DFT results

Within DFT (r2SCAN), HgZr(BO$_{3}$)$_{2}$ (R-3) is found to have an E$_{form}$ of -2.5 eV/atom.
Within DFT (r2SCAN), a neutral Hf vacancy in Hf12O23 (P1) is found to have a vacancy-induced change in total magnetic moment of 0.00 Bohr magnetons.
V3Se4 (P63/m) was studied in DFT-PBEsol, where its net magnetic moment μ equals 0.0 Bohr magnetons per atom.
pyrochlore Ca$_{2}$Ru$_{2}$O$_{7}$ was studied in DFT (r2SCAN), where its E$_{form}$ equals -2.0 eV/atom.
Within r2SCAN+D4, the (001) facet of Nb$_{2}$S (C2/m) is found to have a surface energy per unit area of 1.1 J m-2.
Within r2SCAN+U, Rb2CoTe3O12 (Pmna) is found to have an average volume per atom of 14 A^3/atom.
The (101) facet of HfNiSi (Pnma) was studied in DFT (r2SCAN), where its E$_{ad}$ (intact CH$_{4}$, r2SCAN) equals -0.30 eV.
Rb$_{2}$Na$_{3}$InO$_{4}$ (Pnnm) was studied in r2SCAN+rVV10, where its bulk modulus equals 51 GPa.
CsGa$_{4}$O(OH)$_{3}$F$_{8}$ (P1) was studied in DFT (r2SCAN), where its average volume per atom equals 11 A^3/atom.
Within r2SCAN+U, La2MgGeO6 (R-3) is found to have a density of 6.66 g/cm³ and an E$_{compound}$ − E$_{competing}$ phases of -22 meV atom⁻¹.
The (102) facet of Ir$_{4}$SnSb$_{3}$ (Pmmn) was studied in DFT (r2SCAN), where its work function φ equals 4.8 eV.
Within DFT (r2SCAN), MgTa$_{2}$N (P6$_{3}$/mmc) is found to have a density of 11.07 g/cm³, an E$_{compound}$ − E$_{competing}$ phases of 292 meV atom⁻¹, an E$_{coh}$ per atom of 6.09 eV/atom and a DOS at the Fermi level of 0.54 per eV per atom.
Within DFT (r2SCAN), MnN (I4/mmm) is found to have an average volume per atom of 10 A^3/atom.
Ni$_{19}$OsO$_{20}$ (P-1) was studied in r2SCAN+U, where its density equals 7.28 g/cm³, its E$_{compound}$ − E$_{competing}$ phases equals 103 meV atom⁻¹ and its DOS at the Fermi level equals 0.12 per eV per atom.
La$_{7}$BiNi$_{8}$O$_{16}$(O$_{2}$)$_{8}$ (P1) was studied in r2SCAN+U, where its G equals 45 GPa and its Young's modulus of elasticity equals 119 GPa.
Zr$_{3}$ON (R-3) was studied in DFT (r2SCAN), where its E$_{form}$ equals -2.0 eV/atom.
Within DFT (r2SCAN), the (-211) facet of Na$_{3}$Ge$_{3}$TaSi$_{2}$O$_{14}$ (P1) is found to have a surface energy per unit area of 1.0 J m-2.
Within optB86b-vdW, InSi$_{4}$S (R-3m) is found to have an exfoliation energy of 19.8 meV/Å^2.
HfZr3Pd2 (P4mm) was studied in DFT (r2SCAN), where its bulk modulus equals 133 GPa.
V$_{6}$MoTc$_{2}$ (P-3m1) was studied in DFT (r2SCAN), where its average volume per atom equals 14 A^3/atom.
TcFe2Pd5 (I4/mmm) was studied in DFT (r2SCAN), where its G equals 76 GPa and its Young's modulus of elasticity equals 199 GPa.
Within DFT (r2SCAN), Sc$_{2}$C (Fd-3m) is found to have a G of 56 GPa and a Young's modulus of elasticity of 140 GPa.
Tl$_{2}$Ge$_{2}$O$_{5}$ (C2) was studied in HSEsol, where its computed E$_{g}$ (direct) equals 3.77 eV, its computed band gap in the presence of spin-orbit coupling equals 3.41 eV, its density equals 6.29 g/cm³ and its E$_{compound}$ − E$_{competing}$ phases equals 76 meV atom⁻¹.
Th$_{3}$CN$_{2}$ (P-3m1) was studied in DFT (r2SCAN), where its net magnetic moment μ equals 0.0 Bohr magnetons per atom.
Within DFT (r2SCAN), YCoNi$_{4}$ (Cmmm) is found to have an average volume per atom of 13 A^3/atom.
Within DFT (r2SCAN), C15 ScAl$_{2}$ (Fd-3m) is found to have a G of 80 GPa and a Young's modulus of elasticity of 187 GPa.
The (2-1-12) facet of Sc$_{6}$Ta$_{3}$C$_{8}$ (P-31m) was studied in DFT (r2SCAN), where its surface energy per unit area equals 1.5 J m-2.
marcasite-type NiSe$_{2}$ was studied in hybrid DFT (HSE06), where its computed band gap E$_{g}$ equals 1.3 eV.
Within RPBE, the (11-21) facet of DyPdIn (P-62m) is found to have a ΔE_C (RPBE) of 3.03 eV.
Within HSE06 (on a learned potential's structures, which DFT didn't relax again where its forces were small, with any size correction from that potential's own relaxations, and in HSE06's lattice), Mg$_{6}$TiO$_{8}$ (P4$_{3}$32) (remark: here with no correction for the supercell's size) is found to have a HSE06 migration barrier of interstitial Cu along the lowest-energy path of 4.65 eV.
K3W2Si2N8 (P-4) was studied in DFT (r2SCAN), where its E$_{form}$ equals -0.8 eV/atom.
Within DFT (r2SCAN), SmNi4Si(041) (#65) (spin polarisation off) is found to have a work function φ of 3.8 eV.